| formula | symmetry | theory | remark | result |
|---|---|---|---|---|
| ordered Ba₀.₅Sr₀.₅Mg | P4/mmm | PET-OMAD-S (machine-learned potential) | - | formation energy 0.0 eV/atom |
| Fr₃At₂IBr₃Cl₃ | Cm | DFT-PBEsol | - | lowest optical phonon at the zone centre (negative if imaginary) 24.35 cm⁻¹; mean electronic relative permittivity 3.852; long-wavelength refractive index (mean over directions) 1.963 |
| La2IrTe | R-3m | DFT-HSE06 | - | volume 30 Å³/atom |
| ordered Mg₀.₂₅Zn₀.₇₅Te | Pmm2 | DFT-PBEsol | without LO-TO splitting | highest zone-center phonon frequency 269 cm-1 |